DFT results

Nb6NaO15F in No. 38 | DFT-r2SCAN | number of electrons in occupied 4d states per Nb atom: 2.4 | centre of gravity of the occupied Nb 4d states with respect to the top of the valence band: -3.96 eV | number of electrons in occupied 2p states per O atom: 4.8 | centre of gravity of the occupied O 2p states with respect to the top of the valence band: -2.52 eV | number of electrons in occupied 2p states per F atom: 5.5 | centre of gravity of the occupied F 2p states with respect to the top of the valence band: -6.58 eV
Pt5Mg6 in No. 65 | DFT-r2SCAN | number of electrons in occupied 5d states per Pt atom: 9.5 | occupied Pt 5d band centre relative to EF: -3.30 eV
MoO(PO4) in Cc | r²SCAN+U | number of electrons in occupied 4d states per Mo atom: 3.5 | centre of gravity of the occupied Mo 4d states with respect to the top of the valence band: -4.86 eV | number of electrons in occupied 3p states per P atom: 1.0 | centre of gravity of the occupied P 3p states with respect to the top of the valence band: -6.31 eV | number of electrons in occupied 2p states per O atom: 4.9 | centre of gravity of the occupied O 2p states with respect to the top of the valence band: -4.08 eV
CsAlP2S7 in C2 | r²SCAN+rVV10 | number of electrons in occupied 5p states per Cs atom: 6.0 | centre of gravity of the occupied Cs 5p states with respect to the top of the valence band: -7.15 eV | number of electrons in occupied 3p states per Al atom: 1.7 | number of electrons in occupied 3p states per P atom: 2.8 | number of electrons in occupied 3p states per S atom: 4.6 | centre of gravity of the occupied S 3p states with respect to the top of the valence band: -2.26 eV
betaII-lithium zinc silicate | DFT-r2SCAN | number of electrons in occupied 3d states per Zn atom: 9.9 | centre of gravity of the occupied Zn 3d states with respect to the top of the valence band: -3.83 eV | number of electrons in occupied 3p states per Si atom: 0.9 | centre of gravity of the occupied Si 3p states with respect to the top of the valence band: -3.79 eV | number of electrons in occupied 2p states per O atom: 5.3 | centre of gravity of the occupied O 2p states with respect to the top of the valence band: -2.19 eV
Eu2HoTaO6 in P21/c | DFT-r2SCAN | number of electrons in occupied 5d states per Ta atom: 2.4 | centre of gravity of the occupied Ta 5d states with respect to the top of the valence band: -7.04 eV | number of electrons in occupied 2p states per O atom: 4.9 | centre of gravity of the occupied O 2p states with respect to the top of the valence band: -5.60 eV
AgBiO(AsO4) in C2/c | DFT-r2SCAN | number of electrons in occupied 4s states per As atom: 0.5 | occupied As 4s band centre relative to EF: -9.47 eV | number of electrons in occupied 4p states per As atom: 1.2 | occupied As 4p band centre relative to EF: -5.74 eV | number of electrons in occupied 2p states per O atom: 5.0 | occupied O 2p band centre relative to EF: -3.56 eV
AgPd2Sb2 in No. 12 | DFT-r2SCAN | number of electrons in occupied 4d states per Pd atom: 9.4 | occupied Pd 4d band centre relative to EF: -3.36 eV | number of electrons in occupied 4d states per Ag atom: 9.8 | occupied Ag 4d band centre relative to EF: -5.06 eV | number of electrons in occupied 5s states per Sb atom: 1.7 | occupied Sb 5s band centre relative to EF: -9.61 eV